Calculated properties

formula, space group, method, remark, top zone-centre optical mode [1/cm]
Pd3In, No. 221, MACE-MPA-0 (machine-learned potential), without LO-TO splitting, 172